We ran MS2 on ZrAu$_2$SrSe$_4$ (Imm2, No. 44) (remark: doubtful: it includes the strain energy of another functional's geometry) and found that its energy of formation is -0.75 eV/atom. Measurements on Pd3Mn (long-period Cu3Au-type superlattice, I4/mmm) find an ordered moment of 4.1 μB (powder, for Mn, neutron diffraction). When L12 Pd$_3$Mn is calculated with PBE, the density of states within about 0.2 eV of the Fermi level is 0.969 states/eV per atom, the mean Fermi velocity is 3.249 10⁵ m/s, the spin polarisation near the Fermi level is -13.21 % and the largest spin moment on one atom is 3.838 μB.